Computed values

ordered GaP$_{0.5}$As$_{0.5}$ [P3m1, No. 156], lattice parameters set to In$_{2}$PAs values; GFN1-xTB (tight binding); lowest optical-branch frequency at the BZ center (negative for an imaginary mode) 66.08 cm⁻¹
intermetallic CaHgBi [F$\bar{4}$3m, No. 216], lattice parameters set to CaAuBi values; r2SCAN meta-GGA; lowest optical-branch frequency at the BZ center (negative for an imaginary mode) 103.5 cm⁻¹
ordered Ta$_{0.25}$Nb$_{0.75}$ [Fm$\bar{3}$m, No. 225]; DFT (PBEsol); lowest optical-branch frequency at the BZ center (negative for an imaginary mode) 144.7 cm⁻¹
ordered Sn$_{0.25}$Si$_{0.75}$ [Fmm2, No. 42], (010) biaxial strain, ε = +0.75%; GFN1-xTB (tight binding); lowest optical-branch frequency at the BZ center (negative for an imaginary mode) 75.97 cm⁻¹